SCAN+rVV10 gives a (11-20) film of CaCu₂Al (~10 Å thick, outermost Al replaced by Ga) a work function of 3.88 eV.

HSE gives a (001) film of Mn2Zn5 (about 10 Å thick ({11-23} on the underlying hexagonal axes)) (remark: not the ground state; doubtful) a work function of 3.80 eV.

vdW-DF-C09 gives W₄Mo₄Cr (010) in No. 69 (18.7-Å-thick slab) a work function of 4.04 eV.

HSE gives Nb₅IrRh₄ (110) in No. 123 (8.0-Å-thick slab) a work function of 4.36 eV.